## Bi<sub>3</sub>Ca<sub>8</sub>AsO<sub>2</sub> (space group Amm2, no. 38)
PBEsol results
electron effective mass: 0.22 m₀

## PtSnTiS<sub>6</sub> (space group R3, no. 146), two-dimensional crystal, 1L
rVV10 results
electron effective mass: 1.00 m₀

## ordered Cd<sub>0.5</sub>Zn<sub>0.5</sub>S (space group Cm, no. 8)
PBEsol results
electron effective mass: 0.14 m₀

## SnZrS<sub>4</sub> (space group C2/m, no. 12)
TASK results
remark: doubtful: differences from other cells or methods may come from unequal k-meshes, smearings or other settings
electron effective mass: 0.91 m₀

## PdCs<sub>2</sub>H<sub>4</sub> (space group P4<sub>2</sub>/mnm, no. 136)
SCAN results
electron effective mass: 1.15 m₀

## HgAgCuSiS<sub>4</sub> (space group I-4, no. 82)
HLE17 results
electron effective mass: 0.24 m₀

## Ba3Zn2NiO6 (space group C2)
HISS results
electron effective mass: 0.54 m₀

## Ba4Sr3MgSi4 (space group Pm)
LAK results
electron effective mass: 0.27 m₀

## KPtO6I (space group P312)
r²SCAN results
remark: doubtful
electron effective mass: 2.61 m₀

## TlCdCsCl<sub>6</sub> (space group P312, no. 149)
r²SCAN results
electron effective mass: 1.22 m₀

## Ga<sub>4</sub>BNP<sub>4</sub> (space group Cm, no. 8)
HSE03 results
electron effective mass: 0.39 m₀

## WMo2S6 (space group Cm), sheet, 4 layers
r²SCAN+D3(BJ) results
electron effective mass: 0.39 m₀

## scandium orthotantalate (ScTaO<sub>4</sub>) (space group I4<sub>1</sub>/a, no. 88)
PBEsol results
electron effective mass: 1.64 m₀

## TiCa<sub>2</sub>GeO<sub>6</sub> (space group I4/m, no. 87)
r²SCAN results
electron effective mass: 0.81 m₀

## Zn<sub>2</sub>HgMgS<sub>4</sub> (space group R3m, no. 160)
HSEsol results
electron effective mass: 0.18 m₀

## BeSiP<sub>2</sub> (space group Pmn2<sub>1</sub>, no. 31)
r²SCAN results
electron effective mass: 0.34 m₀